First-principles data

Hf₂RhAu₃ intermetallic (space group No. 99) by SevenNet-0 (machine-learned potential) → frequency of the lowest Γ-point optical mode (negative values denote imaginary frequencies) 48.57 cm^-1
scandium hafnium phosphide (Sc₂HfP₂) (space group No. 71) by DFT-HSE06 → theoretical bandgap energy 0.00 eV
Hf₃Se₄Te₂ (space group No. 12) by r2SCAN+rVV10 (remark: doubtful: it includes the strain energy of another functional's geometry) → formation energy from the elements -1.35 eV atom⁻¹
LaY₅Al₄ intermetallic (space group No. 123) by DFT-PBEsol → K0 53 GPa
KAuCl2 (space group P63/mmc) by DFT-HSE06 → formation energy from the elements -1.22 eV atom⁻¹
BaSb₂O₆ (space group No. 123), under biaxial strain of +1% in the (001) plane by DFT-HSE06 (remark: doubtful) → theoretical lowest direct bandgap 1.080 eV
Hg₂Cd₂Se₂TeS (space group No. 1) by HISS → electron effective mass 0.09 mₑ
MoSi2-type Au2Al (space group I4/mmm), +1% biaxial strain in the (001) plane, other dimensions held by DFT-HSE06 → density of electronic states g(E) within roughly 0.2 eV on either side of the Fermi level 0.213 states/eV per atom, Fermi-surface average of vF 12.97 10⁵ m/s, elastic strain energy 3.007 meV per atom, ⟨σ∥⟩ (tension positive) 2.836 GPa
magnesium sodium indium selenide (Mg₂NaInSe₄) (space group No. 8) by DFT-r2SCAN (remark: doubtful) → hole conductivity effective mass (directional harmonic mean) 1.224 mₑ
CuAgSi2N2O2 (space group Pm) by RS-DDH → theoretical bandgap energy 2.71 eV
LaMo₅ intermetallic (space group No. 123) by PET-OMAD-S (machine-learned potential) → volume 17.5 Å3/atom
Ti₂Al₃ intermetallic (space group No. 12) by DFT-PBEsol (remark: without LO-TO splitting) → ω_max(Γ) 340 cm^-1
Cd3MnSe4 (space group R3m) by PBEsol+SOC (remark: not the ground state) → max. atomic spin moment ms 4.333 μ_B, maximum absolute m_orb over all atomic sites 0.010 μ_B
Ta₄WMo intermetallic (space group No. 123) by PET-MAD-S 1.6 (machine-learned potential) → volume 17.3 Å3/atom
rubidium chromium sulfide (RbCrS₂) (space group No. 160), under biaxial strain of -1% in the (101̄0) plane by SevenNet-l3i5 (machine-learned potential) → volume 21.6 Å3/atom
rubidium sodium calcium fluoride (Rb₂NaCaF₆) (space group No. 225) by LAK (remark: doubtful: it includes the strain energy of another functional's geometry) → formation energy from the elements -3.07 eV atom⁻¹